MgLuYAl intermetallic in F-43m, no. 216 by MS1 -> formation energy -0.3 eV per atom
barium tungsten oxide Ba3W2O9 in R-3m, no. 166 by DFT-PBEsol -> formation energy -2.8 eV per atom